| formula | symmetry | system | method | remark | result |
|---|---|---|---|---|---|
| gas-phase dissociative electron attachment e⁻ + RuMeF2 → RuMeF⁻ + F | - | - | r²SCAN-D4//ωB97X-D3(BJ) | not checked against measurements; a structure keeps a stray imaginary mode | thermodynamic energy threshold E_thr at 0 K 3.28 eV |
| amorphous SiO2 surface with 4.1 OH groups per nm² | - | band of the Si-O stretch of OH bonded to Hf and Si (mixed with the bend of OH bonded to Si; one mode per cell) at the reacting site after the step O-H* + HfCl4 → O-HfCl3* + HCl, slab model with a cell area of 1.5 nm² | r²SCAN+rVV10 | one small patch, and a learned potential made the glass; the product may have lower forms | bond length averaged over the stretching bonds 1.675 Å; bond-projected interatomic force constant in Cartesian coordinates 18.6 eV/Å²; band composition (share of the assigned motion) 47 % |
| alpha-Al2O3 | - | substitutional cerium on the aluminum site (Ce(Al)), using elemental reference phases for the atomic chemical potentials | hybrid DFT (HSE06) | a hybrid suits this metal reservoir poorly; not checked against measurements | defect formation energy at mid-gap 2.21 eV; q minimizing the formation energy E_f(q) at E_F = E_g/2 above the VBM 0.00 e; ΔE_f(q = +2) with the Fermi energy at the VBM -1.74 eV; ΔE_f(q = +1) with the Fermi energy at the VBM -1.64 eV; ΔE_f(q = 0) with the Fermi energy at the VBM 2.21 eV |
| near-interfacial H_i defect in an a-Al2O3/a-InGaZn4O7 stack | - | d = 3.9 Å from interface 1 into a-Al2O3, bonding: 1 O (q = +1), 2 Al (q = -1) | hybrid DFT (HSE06) | one site in one model; one charge is only metastable; this method missed its lab check; includes rebonding | Franck–Condon (vertical) transition level from charge 0 to +1, above E_v of a-InGaZn4O7 0.30 eV; energy gained by relaxing the defect in charge state +1 from the geometry of charge state 0 5.24 eV; ΔQ (+1/0) 11.0 amu^½ Å |
| diamond cubic Si | Fd-3m | gold–carbon complex (Au(Si)–C(Si)), spin-polarized, total moment 0 μB at charge state +1 and 1 μB at charge state 0 | HISS | such values missed their lab check | emission FWHM at 0 K for electron capture in charge state +1 0.12 eV; spectral width of the emission at T = 0 K (h⁺ capture, initial q = 0) 0.11 eV |
| thermal atomic layer deposition of Mo on Mo(110) from MoO2I2 and CH3CH2OH, with MoO2I2 dosed first | - | doses: 10 Pa for 2 s then 100 Pa for 10 s, with 5 s purges | a mean-field microkinetic model on r²SCAN+rVV10//rev-vdW-DF2 (worse than guessing on published processes) | this model missed its lab check; saturation is unsure, as dense layers rebuild the surface; no growth of Mo, with solid MoO2 favoured; that may be false, as this functional puts deposition too far uphill | net GPC (Mo, 100 °C) 0.00 atoms/nm²; net GPC (Mo, 400 °C) 0.00 atoms/nm² |
| amorphous InGaZnO4 quenched at 3 K/ps | - | Zn atom (bonded to 5 O; 2.51 Å from the defect) at an O vacancy holding two H (charge +2; as one H on metal and a hydroxyl; the missing O was bonded to 1 In, 1 Ga and 1 Zn; nearest metals In at 2.0 Å, Ga at 2.0 Å, Zn at 2.5 Å, Zn at 2.9 Å and Ga at 2.9 Å) | LAK on r²SCAN geometries | such values missed their lab check; a learned potential made the glass | QCC C_Q for Zn-67 11.8 MHz |
| GeHCl⁻ + F dissociation channel of electron attachment to an isolated GeHFCl molecule | - | - | PBE0-D3(BJ)//ωB97X-D3(BJ) | not checked against measurements | thermodynamic energy threshold E_thr at 0 K 2.46 eV |
| gaseous bis(bis(trimethylsilyl)amido)tin (Sn(hmds)2) | - | Sn atom (bonded to 2 N), isolated molecule | HSE06 ΔSCF on r²SCAN+rVV10 geometries | - | core-level Sn 3d5/2 binding-energy shift (relative to Sn bonded to 4 C in gaseous SnMe4) 0.66 eV |
| gas-phase dissociation Ti(NMe2)2(OH)⁻ → Ti(NMe2)(OH)⁻ + NMe2 | - | - | ωB97M-V//ωB97X-D3(BJ) | not checked against measurements; a ground state's spin is unsure; spin-contaminated | E_diss at 0 K 3.09 eV |
| β-Si3N4 | P6_3/m | interstitial rhodium (Rh(i)), spin-polarized, total moment 0 μB at charge state -1 and 1 μB at charge state -2 | HSE06 + one-dimensional multiphonon theory | one charge is never the lowest (negative U); such values missed their lab check badly, and real capture can be far faster | direct MPE electron capture cross section at room temperature (initial charge -1) 3.3e-20 cm²; direct MPE electron capture cross section at 150 K (initial charge -1) 3.9e-22 cm²; direct MPE electron capture cross section at 450 K (initial charge -1) 2.7e-19 cm²; electron capture coefficient C_n at room temperature by direct multiphonon capture, initial charge state -1 4.6e-13 cm³/s; activation energy of the electron capture cross-section near 300 K, charge state -1 0.15 eV |
| ordered Hf0.5Zr0.5O2 | Pc | substitutional aluminum on the hafnium site (Al(Hf)), polar orthorhombic phase, Hf and Zr in alternate (001) planes, charge -1, atom: O with 1 Al at 2.04 Å, 2 Zr at 2.10 to 2.26 Å and 1 Hf at 2.33 Å, 2.0 Å from the defect | HSE06 ΔSCF on r²SCAN geometries | such values missed their lab check | oxygen 1s core-electron binding energy minus its value at the same site in the defect-free lattice -0.53 eV; O 1s XPS chemical shift vs. the mean of all oxygen sites in the defect-free crystal -0.28 eV |
| antipolar orthorhombic (Pbca) Hf0.5Zr0.5O2 with Ti on 9.38% of the cation sites | - | stress-free, one quasi-random Zr15Hf14Ti3O64 cell | DFT (r2SCAN) | not checked against measurements | relative energy (polar Pca2_1 phase = 0) -3.0 meV per formula unit |
| an O vacancy with added S near the interface of amorphous Al2O3 on amorphous InGaZnO4 | - | 2.4 Å into the amorphous InGaZnO4 from interface 1 | TASK | one site in one model; a metastable level in HSE06; the glass itself may hold the carrier; includes a wider rearrangement of the stack; the same calculation in HSE06 missed its lab check | (+4/+3) charge transition level above the a-InGaZnO4 VBM 1.91 eV; (+2/+1) charge transition level above the a-InGaZnO4 VBM 1.65 eV |
| O-precovered (12.1 atoms/nm²) Si termination of tetragonal MoSi2(112) with one Br adatom added | - | periodic surface cell of 1.24 square nanometres | optB88-vdW//rev-vdW-DF2 | the same calculation in rev-vdW-DF2 missed its lab check on clean surfaces; the surface itself rearranges; the layer has a lower arrangement that the search missed; may include a further rebuilding of the surface | E_ads (negative if bound) -2.92 eV; shift in adsorption energy vs. the clean surface (positive if weaker) 0.34 eV |
| Fe_2/m-HfO2(-111) (clean surface) | - | most stable configuration found, no reaction with the surface | rev-vdW-DF2 | the same calculation in r2SCAN+rVV10 missed its lab check; rests on an intact structure that is metastable against reacting with the surface | energy gain per atom on clustering of isolated adatoms (positive if clustering is favorable) 0.83 eV; adatom detachment energy (one atom, final state an isolated adatom) 1.66 eV |
| the reaction CH3CHCHCH2* → CH2CHCHCH2* + H* on Ir(211) | - | - | harmonic transition-state theory on optB88-vdW//rev-vdW-DF2 | the same calculation in rev-vdW-DF2 missed its lab check on barriers | log10 of the rate constant of the forward reaction in s⁻¹ at 200 °C 9.0; log10 of the rate constant of the forward reaction in s⁻¹ at 300 °C 9.7; log10 of the rate constant of the forward reaction in s⁻¹ at 400 °C 10.1; log10 k_b (s⁻¹ per site, unit coverages) at 300 °C 4.2 |
| the reaction Ru(tmm)(CO)* → Ru(tmm)* + CO* on Ru/Si-terminated CsCl-type RuSi(110) | - | tmm: trimethylenemethane | optB88-vdW//rev-vdW-DF2 | the same calculation in rev-vdW-DF2 missed its lab check | barrier height from the adsorbed reactant to the transition state 0.47 eV |
| TiSi2 | Fddd | indium diffusion by exchange with a vacancy, on the Si sublattice, in a pair with one Si vacancy, cell setting with a < b < c | PBEsol on r²SCAN geometries | not checked against measurements; activation energies built on it missed their lab check | migration energy in the (001) plane 1.01 eV; upper bound on the barrier to 3D long-range migration, E_m 1.14 eV; highest saddle-point energy for solute jumps, relative to the most stable solute–vacancy pair 0.88 eV |
| gaseous NbBr2 | - | name: niobium dibromide | ωB97M-V//ωB97X-D3(BJ) | a ground state's spin is unsure | ΔE_relax (anion, neutral geometry → anion geometry) -0.24 eV |
| OH/H-terminated Ge(100)-(2×1) (one of each per dimer, all OH on the same side of the dimer row) | - | band of the skeletal bend at N bonded to two C and Hf (mixed with the skeletal bend at Hf bonded to three N and O; rock of CH3 bonded to C; 2 modes per cell) at the reacting site after the step O-H* + Hf(NEtMe)4 → O-Hf(NEtMe)3* + HNEtMe, slab model with a cell area of 1.3 nm² | r²SCAN+rVV10 | the product may have lower forms | min. harmonic freq. in the band 423 1/cm; highest harmonic frequency in the band 449 1/cm |
| sphalerite-type CdTe | - | - | PBEsol (partly with r²SCAN force constants) + Boltzmann transport (3- and 4-phonon and isotope scattering) | well above measurements, though those samples conduct poorly | κ_L (300 K, boundary MFP 20 nm) 1.37 W/(m K); κ_L (300 K, boundary MFP 100 nm) 2.60 W/(m K); κ_L (300 K, boundary MFP 1000 nm) 4.63 W/(m K) |
| aqueous cleavage of the Si-Si bond of Si(OH)-Si under the dimer of a nine-atom cage cut from Si(100) and capped with H (a cluster model of silicon) by F⁻ | - | microsolvated by 3 extra waters, 1 mol/L etchant, associative route | LC-ωPBE-D3(BJ)/SMD//B3LYP-D4 | this method missed its lab check | maximum Gibbs energy rise from the reactants or any minimum to a later transition state at 25 °C 75.2 kJ/mol; log10(k_Eyring/s⁻¹) per bond at 25 °C with 1 mol/L etchant -0.4 |
| amorphous indium gallium zinc oxide with an atomic ratio of In:Ga:Zn = 1:3:6 | - | Zn atom (neighbours O at 1.93, 1.98, 2.02 and 2.19 Å; H at 1.80 Å; nearest metal Zn at 2.85 Å; 1.8 Å from the defect) at interstitial H (charge 0; as H on metal; nearest metals Zn at 1.8 Å, Zn at 1.8 Å, Ga at 2.4 Å, Ga at 2.7 Å and Zn at 3.0 Å) | DFT (r2SCAN) | a learned potential made the glass; the structure isn't a minimum in HSE06; the isotropic part lacks core polarization; this form is never the stable one in HSE06 | ⁶⁷Zn isotropic hyperfine parameter A_iso -34.6 MHz; ⁶⁷Zn HFC tensor principal value of least magnitude -21.6 MHz; principal ⁶⁷Zn hyperfine coupling constant of intermediate magnitude -38.2 MHz; largest-magnitude ⁶⁷Zn A-tensor principal component -43.9 MHz |